Computed values

[PBE] Ge2PdRu (space group Pmn21, #31), (100) biaxial strain, ε = +0.75%: theoretical E_gap = 0.0 eV
[rev-vdW-DF2] Nb2PdSi4Zr (space group Pm, #6), lattice fixed to that of Nb2TiPdSi4: theoretical E_gap = 0.0 eV